Computed values

(100) silicon with a 2×1 dimer reconstruction and every dimer atom singly F-terminated, etch step (*Si)2(*SiF)Si• + SF4(g) → (*Si)2(*SiF)SiF + SF3(g) (the dangling bond taking F from SF4), cell area 1.18 nm² by transition-state theory on HSE06-D3(BJ)//r2SCAN+rVV10 with a CCSD(T) cluster correction (remark: this method missed its lab check on barriers; semilocal DFT tends to lower or remove radicals' barriers) → log10(r/s⁻¹) for barrier crossing per vacant site from the gas at 1 Torr and 25 °C -2.6, log10(r/s⁻¹) for barrier crossing per vacant site from the gas at 1 Torr and 250 °C -0.5, log10(r/s⁻¹) for barrier crossing per vacant site from the gas at 1 Torr and 600 °C 0.8
(110)-oriented germanium in which every top surface atom carries one H atom, etch step (*Ge)(*GeH)2Ge• + CH3F(g) → (*Ge)(*GeH)2GeF + CH3(g) (the dangling bond taking F from CH3F), cell area 1.36 nm² by transition-state theory on HSE06-D3(BJ)//r2SCAN+rVV10 with a ωB97M-V cluster correction (remark: r2SCAN+rVV10 missed its lab check on barriers; semilocal DFT tends to lower or remove radicals' barriers) → log10(r/s⁻¹) for barrier crossing per vacant site from the gas at 1 Torr and 25 °C -16.1, log10(r/s⁻¹) for barrier crossing per vacant site from the gas at 1 Torr and 250 °C -7.5, log10(r/s⁻¹) for barrier crossing per vacant site from the gas at 1 Torr and 600 °C -2.7, log10(k/s⁻¹) for barrier crossing from the adsorbed state at 25 °C -9.1